{"compound": "amorphous ternary oxide containing indium and gallium in a mole ratio of 3 to 1", "system": "O atom (neighbours Ga at 1.83 Å (which has 3 O), In at 2.13 Å (5 O), In at 2.13 Å (6 O); 2.98 Å from the defect) at an O vacancy with one H 3.9 Å away (charge 0; as H on metal; the missing O was bonded to 1 In and 2 Ga; the metals nearest to the vacant site are Ga at 1.4 Å, In at 2.2 Å, In at 2.5 Å, In at 2.6 Å and In at 3.6 Å)", "method": "LAK on r2SCAN geometries", "remark": "a learned potential made the glass; this form is never the stable one in HSE06", "s-like net spin within the atom's PAW radius [electrons]": 0.005, "α minus β p-electron population in the atom's PAW sphere [electrons]": 0.058}
{"compound": "a-InGaZnO₄ at a low density of 4.75 g/cm³", "system": "H atom (neighbours In at 1.88 Å (which has 4 O), In at 1.97 Å (4 O); nearest O at 2.73 and 2.85 Å) at an O vacancy holding one H (charge 0; as H on metal; the missing O was bonded to 3 In; nearest metals In at 2.3 Å, In at 2.3 Å, In at 3.0 Å, Zn at 3.2 Å and Ga at 3.2 Å)", "method": "HSE06 on r2SCAN geometries", "remark": "a learned potential made the glass; this form is never the stable one in HSE06", "s-like net spin within the atom's PAW radius [electrons]": 0.015}
{"compound": "amorphous In-Ga-Zn-O (In:Ga:Zn = 2:1:3)", "system": "O atom (neighbours Ga at 1.89 Å (which has 5 O), Zn at 2.01 Å (4 O), In at 2.20 Å (5 O), In at 2.21 Å (5 O); 2.87 Å from the defect) at an O vacancy with one H 2.9 Å away (charge 0; as H on metal; the missing O was bonded to 3 In; the metals nearest to the vacant site are In at 2.1 Å, In at 2.5 Å, In at 2.6 Å, Ga at 2.7 Å and Ga at 3.1 Å)", "method": "r²SCAN", "remark": "a learned potential made the glass; the structure isn't a minimum in HSE06; it may ionize in a larger cell; this form is never the stable one in HSE06", "s-like net spin within the atom's PAW radius [electrons]": 0.007, "α minus β p-electron population in the atom's PAW sphere [electrons]": 0.052}
{"compound": "amorphous ternary oxide containing gallium and zinc in a mole ratio of 1 to 1", "system": "H atom (neighbours Zn at 1.67 Å (which has 3 O), Zn at 1.82 Å (3 O); nearest O at 2.52 and 2.82 Å) at an O vacancy holding one H (charge 0; as H on metal; the missing O was bonded to 1 Ga and 3 Zn; nearest metals Zn at 1.8 Å, Zn at 1.9 Å, Ga at 1.9 Å, Ga at 2.9 Å and Zn at 3.0 Å)", "method": "r²SCAN", "remark": "a learned potential made the glass; it may ionize in a larger cell; this form is never the stable one in HSE06", "s-like net spin within the atom's PAW radius [electrons]": 0.042}
{"compound": "amorphous In-Ga-Zn-O (In:Ga:Zn = 5:1:6)", "system": "In atom (neighbours O at 2.14, 2.14, 2.17, 2.20, 2.25 and 2.25 Å; nearest metal Zn at 2.89 Å; 5.0 Å from the defect) at an O vacancy holding one H (charge 0; as H on metal; the missing O was bonded to 1 In, 1 Ga and 1 Zn; nearest metals Zn at 1.7 Å, Ga at 1.8 Å, In at 2.3 Å, Zn at 3.4 Å and Zn at 3.5 Å)", "method": "r²SCAN", "remark": "a learned potential made the glass; it may ionize in a larger cell; this form is never the stable one in HSE06", "s-like net spin within the atom's PAW radius [electrons]": 0.003, "α minus β p-electron population in the atom's PAW sphere [electrons]": 0.004, "d spin density integrated over the atom's PAW sphere [electrons]": 0.002}
{"compound": "amorphous In-Ga oxide (In:Ga = 1:2)", "system": "Ga atom (neighbours O at 1.82, 1.84, 1.85 and 1.86 Å; nearest metal Ga at 2.97 Å; 6.5 Å from the defect) at an O vacancy holding one H (charge 0; as H on metal; the missing O was bonded to 2 In and 2 Ga; nearest metals Ga at 1.7 Å, Ga at 2.3 Å, In at 2.4 Å, In at 2.6 Å and Ga at 3.6 Å)", "method": "HSE06 on r2SCAN geometries", "remark": "a learned potential made the glass; it may ionize in a larger cell; this form is never the stable one in HSE06", "s-like net spin within the atom's PAW radius [electrons]": 0.008, "α minus β p-electron population in the atom's PAW sphere [electrons]": 0.006, "d spin density integrated over the atom's PAW sphere [electrons]": 0.002}
{"compound": "amorphous In-Ga-Zn oxide (In:Ga:Zn = 1:3:6)", "system": "Ga atom (neighbours O at 1.88, 1.90 and 1.90 Å; H at 2.13 Å; nearest metal Zn at 2.72 Å; 1.7 Å from the defect) with the most spin in its sphere at an O vacancy with one H 2.3 Å away (charge 0; as H on metal; the missing O was bonded to 1 Ga and 2 Zn; the metals nearest to the vacant site are Ga at 1.7 Å, Zn at 1.8 Å, Zn at 2.2 Å, Zn at 2.6 Å and Ga at 3.2 Å)", "method": "r²SCAN", "remark": "a learned potential made the glass; this form is never the stable one in HSE06", "s-like net spin within the atom's PAW radius [electrons]": 0.117, "α minus β p-electron population in the atom's PAW sphere [electrons]": 0.104, "d spin density integrated over the atom's PAW sphere [electrons]": 0.003}
{"compound": "amorphous In-Ga-Zn-O (In:Ga:Zn = 1:2:1)", "system": "In atom (neighbours O at 2.12, 2.12, 2.15 and 2.23 Å; H at 2.29 Å; nearest metal Ga at 3.10 Å; 2.07 Å from the defect) with the most spin in its sphere at an O vacancy holding one H (charge 0; as H on metal; the missing O was bonded to 2 In and 1 Ga; nearest metals Ga at 2.0 Å, In at 2.1 Å, In at 2.2 Å, In at 3.2 Å and Zn at 3.3 Å)", "method": "r²SCAN", "remark": "a learned potential made the glass; it may ionize in a larger cell; this form is never the stable one in HSE06", "s-like net spin within the atom's PAW radius [electrons]": 0.117, "α minus β p-electron population in the atom's PAW sphere [electrons]": 0.053, "d spin density integrated over the atom's PAW sphere [electrons]": 0.002}
{"compound": "amorphous In-Ga-Zn-O (In:Ga:Zn = 1:4:1)", "system": "In atom (neighbours O at 2.14, 2.14, 2.20, 2.22 and 2.31 Å; nearest metal Zn at 3.06 Å; 2.12 Å from the defect) at an O vacancy with one H 4.3 Å away (charge 0; as H on metal; the missing O was bonded to 3 Ga; the metals nearest to the vacant site are Ga at 1.7 Å, Zn at 2.0 Å, In at 2.1 Å, Ga at 3.1 Å and Zn at 3.4 Å)", "method": "r²SCAN", "remark": "a learned potential made the glass; this form is never the stable one in HSE06", "s-like net spin within the atom's PAW radius [electrons]": 0.031, "α minus β p-electron population in the atom's PAW sphere [electrons]": 0.030, "d spin density integrated over the atom's PAW sphere [electrons]": 0.011}
{"compound": "amorphous Ga-Zn oxide (Ga:Zn = 5:1)", "system": "H atom (neighbours Ga at 1.74 Å (which has 4 O), Zn at 1.74 Å (3 O); nearest O at 2.52 and 2.54 Å) at an O vacancy holding one H (charge 0; as H on metal; the missing O was bonded to 2 Ga and 2 Zn; nearest metals Zn at 1.8 Å, Ga at 1.9 Å, Ga at 2.0 Å, Zn at 2.2 Å and Ga at 3.3 Å)", "method": "r²SCAN", "remark": "a learned potential made the glass; it may ionize in a larger cell; this form is never the stable one in HSE06", "s-like net spin within the atom's PAW radius [electrons]": 0.028}
{"compound": "amorphous ternary oxide containing gallium and zinc in a mole ratio of 2 to 1", "system": "O atom (neighbours Ga at 1.87 Å (which has 3 O), Zn at 1.87 Å (4 O), Zn at 1.96 Å (4 O); 3.17 Å from the defect) at an O vacancy holding one H (charge 0; as H on metal; the missing O was bonded to 3 Ga; nearest metals Ga at 1.7 Å, Ga at 2.0 Å, Ga at 2.0 Å, Zn at 3.5 Å and Ga at 3.5 Å)", "method": "HSE06 on r2SCAN geometries", "remark": "a learned potential made the glass; this form is never the stable one in HSE06", "s-like net spin within the atom's PAW radius [electrons]": 0.008, "α minus β p-electron population in the atom's PAW sphere [electrons]": 0.067}
{"compound": "amorphous In2O3", "system": "In atom (neighbours O at 2.04, 2.10, 2.10 and 2.32 Å; nearest metal In at 3.16 Å; 1.62 Å from the defect) at an O vacancy with one H 3.3 Å away (charge 0; as H on metal; the missing O was bonded to 3 In; the metals nearest to the vacant site are In at 1.6 Å, In at 2.1 Å, In at 2.4 Å, In at 3.1 Å and In at 3.8 Å)", "method": "r²SCAN", "remark": "a learned potential made the glass; this form is never the stable one in HSE06", "s-like net spin within the atom's PAW radius [electrons]": 0.042, "α minus β p-electron population in the atom's PAW sphere [electrons]": 0.040, "d spin density integrated over the atom's PAW sphere [electrons]": 0.011}